Calculated properties

With HSE06, we obtain for Cr3Si2O8 [Cmce] a volume of 9.9 Å³ per atom. Calculations on BaLu2O4 [Cmcm] with r²SCAN yield a volume of 15.0 Å³ per atom.